First-principles data

Within r²SCAN+D4, BaMnO3 (space group P63mc) (remark: with HSE06's ε∞) is found to have a highest phonon at Γ with LO-TO splitting of 698 cm⁻¹. Within PBE0, HT-LiCoO2 is found to have a highest phonon at Γ with LO-TO splitting of 740 cm⁻¹. In experiments on BP (F-43m), the zone-centre LO phonon is 829 cm⁻¹ (zincblende). zinc-blende BP (space group #216) was studied in DFT-LDA, where its highest phonon at Γ with LO-TO splitting equals 829 cm⁻¹ and its LO phonon at Γ equals 829 cm⁻¹. Measurements on CsBr (Pm-3m) find a zone-centre LO phonon of 112 cm⁻¹ (infrared reflectivity oscillator fit). CsCl-type CsBr (space group Pm-3m) was studied in HSE06 hybrid DFT, where its highest phonon at Γ with LO-TO splitting equals 104 cm⁻¹ and its LO phonon at Γ equals 104 cm⁻¹. CdI2-type ZrSe2 was studied in revPBE (remark: it relaxed far from the starting structure), where its highest phonon at Γ with LO-TO splitting equals 246 cm⁻¹. Experiment gives CuI (F-43m) a zone-centre LO phonon of 147 cm⁻¹ (zinc blende, 190 K, Raman). gamma-CuI (space group F-43m) was studied in r²SCAN+D4, where its highest phonon at Γ with LO-TO splitting equals 149 cm⁻¹ and its LO phonon at Γ equals 149 cm⁻¹. InTe (space group Fm-3m) was studied in HSE06 hybrid DFT (remark: the same as without the splitting, since it is a metal in HSE06), where its highest phonon at Γ with LO-TO splitting equals 79.3 cm⁻¹. Within RPBE, calcite-type FeBO3 (space group #167) is found to have a highest phonon at Γ with LO-TO splitting of 1235 cm⁻¹. Within DFT (PBEsol), 1T-TiSe2 (remark: the same as without the splitting, since it is a metal in PBEsol) is found to have a highest phonon at Γ with LO-TO splitting of 305 cm⁻¹. Measurements on EuF2 (Fm-3m) find a zone-centre LO phonon of 347 cm⁻¹ (fluorite, 298 K). EuF2 (space group #225) was studied in B3LYP, where its highest phonon at Γ with LO-TO splitting equals 337 cm⁻¹ and its LO phonon at Γ equals 337 cm⁻¹. Ti2AlC MAX phase was studied in rVV10 (remark: the same as without the splitting, since it is a metal in rVV10), where its highest phonon at Γ with LO-TO splitting equals 627 cm⁻¹. monoclinic CuO (space group C2/c) was studied in vdW-DF-cx (remark: the same as without the splitting, since it is a metal in vdW-DF-cx), where its highest phonon at Γ with LO-TO splitting equals 532 cm⁻¹.